[r2SCAN+rVV10] La3AsTe3 (space group R3c): net magnetic moment μ = 0.00 μ_B/atom
[DFT-r2SCAN] Cu2Pt3Co (space group P4/mmm): net magnetic moment μ = 0.47 μ_B/atom
[r2SCAN+U] Ti2ScBa3O9 (space group Cmcm): net magnetic moment μ = 0.00 μ_B/atom
[DFT-r2SCAN] Mg4Ba3Si4 (space group Immm): net magnetic moment μ = 0.00 μ_B/atom
[DFT-r2SCAN] Ni16Y6Si7 (space group Fm-3m): net magnetic moment μ = 0.00 μ_B/atom
[r2SCAN+rVV10] NaCl-type yttrium antimonide: net magnetic moment μ = 0.00 μ_B/atom
[DFT-r2SCAN] RhBa2H6 (space group I4/mmm): net magnetic moment μ = 0.00 μ_B/atom
[DFT-r2SCAN] ThAl2SrO6 (space group Fm-3m): net magnetic moment μ = 0.00 μ_B/atom
[DFT-PBEsol] Ti3C (space group R-3m): net magnetic moment μ = 0.00 μ_B/atom
[r2SCAN+rVV10] Mg6Sb2Te3 (space group I-4m2): net magnetic moment μ = 0.00 μ_B/atom
[DFT-r2SCAN] PrRhS3 (space group R-3) (remark: 4f moments left out): net magnetic moment μ = 0.00 μ_B/atom
[r2SCAN+rVV10] Cs10Ge4Te3 (space group R3m): net magnetic moment μ = 0.00 μ_B/atom
[DFT-r2SCAN] Ni5Ta (space group Cmmm): net magnetic moment μ = 0.00 μ_B/atom
[DFT-r2SCAN] ZrAg2O4 (space group I4_1/a): net magnetic moment μ = 0.00 μ_B/atom
[DFT-r2SCAN] Sn7Ti8AlF48 (space group P4/mmm): net magnetic moment μ = 0.00 μ_B/atom
[DFT-r2SCAN] Ga3Pd2La (space group P6/mmm): net magnetic moment μ = 0.00 μ_B/atom
[DFT-r2SCAN] Nb6Zr12Hf8ScN27 (space group Fm-3m): net magnetic moment μ = 0.00 μ_B/atom
[r2SCAN+rVV10] In3Sc7S12 (space group P-1): net magnetic moment μ = 0.00 μ_B/atom
[r2SCAN+D4] Bi2HgO4 (space group C2/m): net magnetic moment μ = 0.00 μ_B/atom
[r2SCAN+U] LiCuO2 (space group I41/amd): net magnetic moment μ = 0.00 μ_B/atom
[DFT-HSE06] cubic BaSnO3 (space group Pm-3m): net magnetic moment μ = 0.00 μ_B/atom
[r2SCAN+U] Mo3La4O12 (space group P-1): net magnetic moment μ = 0.00 μ_B/atom
[DFT-r2SCAN] Pt9Co4Fe2Cr (space group P4/mmm) (remark: the magnetic order is undecided): net magnetic moment μ = 0.88 μ_B/atom
[DFT-r2SCAN] YMgAlGeO6 (space group Ibca): net magnetic moment μ = 0.00 μ_B/atom